{"compound": "WTa2O3", "space_group": "P4/mmm", "method": "r2SCAN", "volume per atom [Å³/atom]": 12.2}